Calculated properties

According to r²SCAN ΔSCF on r²SCAN+rVV10 geometries, a Cl atom (in Cl5W; bonded to W; Cl-W 2.34 Å) of reacted WCl6 (split into Cl5W (on Hf and O) and Cl (on Hf)) on bare monoclinic HfO2(-111) (coverage 0.76 per nm²) (remark: not checked against measurements; other products may be lower) has an initial-state contribution to the Cl 2p3/2 core-level shift relative to Cl bonded to W in gas-phase WCl6 of -1.13 eV.
At the r²SCAN ΔSCF on r²SCAN+rVV10 geometries level, a Cl atom (in Cl4Si2; bonded to Si; one of 2 alike) of reacted Si2Cl6 (split into Cl4Si2 (on La and O) and 2 × Cl (on La)) on bare hexagonal La2O3(0001) (coverage 0.83 per nm²) (remark: not checked against measurements; other products may be lower) shows an initial-state contribution to the Cl 2p3/2 core-level shift relative to Cl bonded to Si in gas-phase Si2Cl6 of -1.32 eV.